When the N_O–Al_Y center in cubic yttrium(III) oxide (energetically preferred configuration in each charge state) is calculated with HSE06 (remark: the supercell may bias an open shell's anisotropy; not checked against measurements), the change in defect formation energy at -1.5% volumetric strain under hydrostatic deformation, charge state 0 is -145 meV, the change in defect formation energy at +1.5% volumetric strain under hydrostatic deformation, charge state 0 is 135 meV, the change in defect formation energy at -2% biaxial strain in the (001) plane, most favorable orientation, charge state 0 is -296 meV, the change in defect formation energy at +2% biaxial strain in the (001) plane, most favorable orientation, charge state 0 is 112 meV, the change in defect formation energy at -1% strain under uniaxial stress along [110] for charge state 0, most favorable orientation is -73 meV and the change in defect formation energy at +1% strain under uniaxial stress along [110] for charge state 0, most favorable orientation is 12 meV. When the Zn_Al–Hf_Al center in α-aluminium oxide (space group R-3c, rhombohedral) (energetically preferred configuration in each charge state) is calculated with HSE06 (remark: the supercell may bias an open shell's anisotropy; not checked against measurements), the formation energy change ΔE_form at the VBM for defect charge +1 and a -1.5% hydrostatic change in cell volume is 365 meV, the formation energy change ΔE_form at the VBM for defect charge +1 and a +1.5% hydrostatic change in cell volume is -357 meV, the formation energy at -2% (001) biaxial strain relative to the unstrained crystal, charge state +1, Fermi level at the valence band maximum is 881 meV, the formation energy at +2% (001) biaxial strain relative to the unstrained crystal, charge state +1, Fermi level at the valence band maximum is -638 meV, the change in defect formation energy at -1% strain under uniaxial stress along [100] for charge state +1, most favorable orientation, Fermi level at the VBM is 122 meV and the change in defect formation energy at +1% strain under uniaxial stress along [100] for charge state +1, most favorable orientation, Fermi level at the VBM is -139 meV. When the S_C–P_Si center in 4H-carborundum (energetically preferred configuration in each charge state) is calculated with HSE06 (remark: not checked against measurements), the formation energy change ΔE_form at the VBM for defect charge +1 and a -1.5% hydrostatic change in cell volume is 211 meV, the formation energy change ΔE_form at the VBM for defect charge +1 and a +1.5% hydrostatic change in cell volume is -208 meV, the formation energy at -2% (001) biaxial strain relative to the unstrained crystal, charge state +1, Fermi level at the valence band maximum is 640 meV, the formation energy at +2% (001) biaxial strain relative to the unstrained crystal, charge state +1, Fermi level at the valence band maximum is -490 meV, the change in defect formation energy at -1% strain under uniaxial stress along [100] for charge state +1, most favorable orientation, Fermi level at the VBM is 128 meV and the change in defect formation energy at +1% strain under uniaxial stress along [100] for charge state +1, most favorable orientation, Fermi level at the VBM is -106 meV. We ran HSE06 on the V_As–Mg_Ga center in zincblende gallium monoarsenide (space group F-43m, cubic) (energetically preferred configuration in each charge state) and found that its formation energy change ΔE_form at the VBM for defect charge -1 and a -1.5% hydrostatic change in cell volume is -124 meV, its formation energy relative to the unstrained crystal at -2% biaxial strain in the (001) plane, most stable orientation, defect charge -1, Fermi energy at the valence band edge is -476 meV and its change in defect formation energy at -1% strain under uniaxial stress along [110] for charge state -1, most favorable orientation, Fermi level at the VBM is -164 meV. We ran HSE06 on the Sc_Hf–Sc_Hf center in m-hafnium dioxide (energetically preferred configuration in each charge state) (remark: the pair may not be bound; not checked against measurements) and found that its formation energy change ΔE_form at the VBM for defect charge -2 and a -1.5% hydrostatic change in cell volume is 49 meV, its formation energy change ΔE_form at the VBM for defect charge -2 and a +1.5% hydrostatic change in cell volume is -20 meV, its formation energy at -2% (001) biaxial strain relative to the unstrained crystal, charge state -2, Fermi level at the valence band maximum is 205 meV, its formation energy at +2% (001) biaxial strain relative to the unstrained crystal, charge state -2, Fermi level at the valence band maximum is -138 meV, its strain-induced shift in formation energy for charge state q = -2 with E_F at the valence band maximum, uniaxial stress along [100], ε = -1% is 88 meV and its strain-induced shift in formation energy for charge state q = -2 with E_F at the valence band maximum, uniaxial stress along [100], ε = +1% is -85 meV. We ran HSE06 on the V_N–Ge_Si center in β-trisilicon tetranitride (energetically preferred configuration in each charge state) (remark: not checked against measurements) and found that its formation energy change ΔE_form at the VBM for defect charge +1 and a -1.5% hydrostatic change in cell volume is 37 meV, its formation energy change ΔE_form at the VBM for defect charge +1 and a +1.5% hydrostatic change in cell volume is -51 meV, its formation energy at -2% (001) biaxial strain relative to the unstrained crystal, charge state +1, Fermi level at the valence band maximum is 302 meV, its formation energy at +2% (001) biaxial strain relative to the unstrained crystal, charge state +1, Fermi level at the valence band maximum is -464 meV, its change in defect formation energy at -1% strain under uniaxial stress along [100] for charge state +1, most favorable orientation, Fermi level at the VBM is -45 meV and its change in defect formation energy at +1% strain under uniaxial stress along [100] for charge state +1, most favorable orientation, Fermi level at the VBM is -122 meV. We ran HSE06 on the Ge_C–B_C center in diamond (carbon) (energetically preferred configuration in each charge state) and found that its change in defect formation energy at -1.5% volumetric strain under hydrostatic deformation, charge state 0 is 539 meV, its change in defect formation energy at +1.5% volumetric strain under hydrostatic deformation, charge state 0 is -528 meV, its change in defect formation energy at -2% biaxial strain in the (001) plane, most favorable orientation, charge state 0 is 1244 meV, its change in defect formation energy at +2% biaxial strain in the (001) plane, most favorable orientation, charge state 0 is -1253 meV, its change in defect formation energy at -1% strain under uniaxial stress along [110] for charge state 0, most favorable orientation is 264 meV and its change in defect formation energy at +1% strain under uniaxial stress along [110] for charge state 0, most favorable orientation is -347 meV. We ran HSE06 on the V_Al–N_O center in rhombohedral lanthanum aluminum oxide (energetically preferred configuration in each charge state) (remark: rough, as the host's stress is far from linear; the supercell may bias an open shell's anisotropy; not checked against measurements) and found that its formation energy change ΔE_form at the VBM for defect charge +1 and a -1.5% hydrostatic change in cell volume is 105 meV, its formation energy change ΔE_form at the VBM for defect charge +1 and a +1.5% hydrostatic change in cell volume is -126 meV, its formation energy at +2% (001) biaxial strain relative to the unstrained crystal, charge state +1, Fermi level at the valence band maximum is -318 meV, its change in defect formation energy at -1% strain under uniaxial stress along [100] for charge state +1, most favorable orientation, Fermi level at the VBM is 79 meV and its change in defect formation energy at +1% strain under uniaxial stress along [100] for charge state +1, most favorable orientation, Fermi level at the VBM is -47 meV. We ran HSE06 on the C_O–As_Si center in α-quartz silicon(IV) oxide (space group P3221, trigonal) (energetically preferred configuration in each charge state) (remark: the supercell may bias an open shell's anisotropy; not checked against measurements) and found that its change in defect formation energy at -1.5% volumetric strain under hydrostatic deformation, charge state 0 is 77 meV, its change in defect formation energy at +1.5% volumetric strain under hydrostatic deformation, charge state 0 is -68 meV, its change in defect formation energy at -2% biaxial strain in the (001) plane for charge state 0 is 305 meV, its change in defect formation energy at +2% biaxial strain in the (001) plane for charge state 0 is -246 meV, its change in defect formation energy at -1% strain under uniaxial stress along [100] for charge state 0, most favorable orientation is 7 meV and its change in defect formation energy at +1% strain under uniaxial stress along [100] for charge state 0, most favorable orientation is -99 meV. When the S_N–Li_Ga center in wurtzite gallium mononitride (energetically preferred configuration in each charge state) is calculated with HSE06 (remark: not checked against measurements), the formation energy change ΔE_form at the VBM for defect charge +1 and a -1.5% hydrostatic change in cell volume is 232 meV, the formation energy change ΔE_form at the VBM for defect charge +1 and a +1.5% hydrostatic change in cell volume is -237 meV, the formation energy at -2% (001) biaxial strain relative to the unstrained crystal, charge state +1, Fermi level at the valence band maximum is 601 meV, the formation energy at +2% (001) biaxial strain relative to the unstrained crystal, charge state +1, Fermi level at the valence band maximum is -548 meV, the change in defect formation energy at -1% strain under uniaxial stress along [100] for charge state +1, most favorable orientation, Fermi level at the VBM is 133 meV and the change in defect formation energy at +1% strain under uniaxial stress along [100] for charge state +1, most favorable orientation, Fermi level at the VBM is -83 meV. When Ta_Ga in zincblende gallium monophosphide (space group F-43m, cubic) (energetically preferred configuration in each charge state) is calculated with HSE06 (remark: not checked against measurements), the change in defect formation energy at -1.5% volumetric strain under hydrostatic deformation, charge state 0 is 59 meV, the change in defect formation energy at +1.5% volumetric strain under hydrostatic deformation, charge state 0 is -56 meV, the change in defect formation energy at -2% biaxial strain in the (001) plane, most favorable orientation, charge state 0 is 79 meV, the change in defect formation energy at +2% biaxial strain in the (001) plane, most favorable orientation, charge state 0 is -95 meV, the change in defect formation energy at -1% strain under uniaxial stress along [110] for charge state 0, most favorable orientation is 20 meV and the change in defect formation energy at +1% strain under uniaxial stress along [110] for charge state 0, most favorable orientation is -23 meV. We ran HSE06 on the Sc_Al–S_N center in 2H-aluminium nitride (energetically preferred configuration in each charge state) (remark: not checked against measurements) and found that its formation energy change ΔE_form at the VBM for defect charge +1 and a -1.5% hydrostatic change in cell volume is 375 meV, its formation energy change ΔE_form at the VBM for defect charge +1 and a +1.5% hydrostatic change in cell volume is -364 meV, its formation energy at -2% (001) biaxial strain relative to the unstrained crystal, charge state +1, Fermi level at the valence band maximum is 775 meV, its formation energy at +2% (001) biaxial strain relative to the unstrained crystal, charge state +1, Fermi level at the valence band maximum is -724 meV, its change in defect formation energy at -1% strain under uniaxial stress along [100] for charge state +1, most favorable orientation, Fermi level at the VBM is 127 meV and its change in defect formation energy at +1% strain under uniaxial stress along [100] for charge state +1, most favorable orientation, Fermi level at the VBM is -132 meV. We ran HSE06 on Se_O in wurtzite zinc monoxide (space group P63mc, hexagonal) (energetically preferred configuration in each charge state) (remark: not checked against measurements) and found that its change in defect formation energy at -1.5% volumetric strain under hydrostatic deformation, charge state 0 is 219 meV, its change in defect formation energy at +1.5% volumetric strain under hydrostatic deformation, charge state 0 is -213 meV, its change in defect formation energy at -2% biaxial strain in the (001) plane for charge state 0 is 288 meV, its change in defect formation energy at +2% biaxial strain in the (001) plane for charge state 0 is -298 meV, its change in defect formation energy at -1% strain under uniaxial stress along [100] for charge state 0, most favorable orientation is 40 meV and its change in defect formation energy at +1% strain under uniaxial stress along [100] for charge state 0, most favorable orientation is -42 meV. When the B_Be–B_Be center in wurtzite beryllium monoxide (energetically preferred configuration in each charge state) is calculated with HSE06 (remark: not checked against measurements), the formation energy change ΔE_form at the VBM for defect charge -1 and a -1.5% hydrostatic change in cell volume is 174 meV, the formation energy change ΔE_form at the VBM for defect charge -1 and a +1.5% hydrostatic change in cell volume is -174 meV, the formation energy at -2% (001) biaxial strain relative to the unstrained crystal, charge state -1, Fermi level at the valence band maximum is 469 meV, the formation energy at +2% (001) biaxial strain relative to the unstrained crystal, charge state -1, Fermi level at the valence band maximum is -634 meV, the change in defect formation energy at -1% strain under uniaxial stress along [100] for charge state -1, most favorable orientation, Fermi level at the VBM is 13 meV and the change in defect formation energy at +1% strain under uniaxial stress along [100] for charge state -1, most favorable orientation, Fermi level at the VBM is -164 meV. We ran HSE06 on the Sb_Ge–B_Ge center in α-germanium (energetically preferred configuration in each charge state) and found that its change in defect formation energy at -1.5% volumetric strain under hydrostatic deformation, charge state 0 is -81 meV, its change in defect formation energy at +1.5% volumetric strain under hydrostatic deformation, charge state 0 is 78 meV, its change in defect formation energy at -2% biaxial strain in the (001) plane, most favorable orientation, charge state 0 is -143 meV, its change in defect formation energy at +2% biaxial strain in the (001) plane, most favorable orientation, charge state 0 is 133 meV, its change in defect formation energy at -1% strain under uniaxial stress along [110] for charge state 0, most favorable orientation is -38 meV and its change in defect formation energy at +1% strain under uniaxial stress along [110] for charge state 0, most favorable orientation is 29 meV. We ran HSE06 on Sc_Sn in rutile tin(IV) oxide (energetically preferred configuration in each charge state) (remark: the supercell may bias an open shell's anisotropy; not checked against measurements) and found that its change in defect formation energy at -1.5% volumetric strain under hydrostatic deformation, charge state 0 is 61 meV, its change in defect formation energy at +1.5% volumetric strain under hydrostatic deformation, charge state 0 is -62 meV, its change in defect formation energy at -2% biaxial strain in the (001) plane for charge state 0 is 105 meV, its change in defect formation energy at +2% biaxial strain in the (001) plane for charge state 0 is -107 meV, its formation energy relative to the unstrained crystal at -1% strain under [100] uniaxial stress, defect charge 0 is 9 meV and its formation energy relative to the unstrained crystal at +1% strain under [100] uniaxial stress, defect charge 0 is -12 meV. We ran HSE06 on the Te_Si–Bi_Si center in c-elemental silicon (energetically preferred configuration in each charge state) and found that its formation energy change ΔE_form at the VBM for defect charge +1 and a -1.5% hydrostatic change in cell volume is 243 meV, its formation energy change ΔE_form at the VBM for defect charge +1 and a +1.5% hydrostatic change in cell volume is -239 meV, its formation energy relative to the unstrained crystal at -2% biaxial strain in the (001) plane, most stable orientation, defect charge +1, Fermi energy at the valence band edge is 479 meV, its formation energy relative to the unstrained crystal at +2% biaxial strain in the (001) plane, most stable orientation, defect charge +1, Fermi energy at the valence band edge is -255 meV, its change in defect formation energy at -1% strain under uniaxial stress along [110] for charge state +1, most favorable orientation, Fermi level at the VBM is 146 meV and its change in defect formation energy at +1% strain under uniaxial stress along [110] for charge state +1, most favorable orientation, Fermi level at the VBM is -78 meV.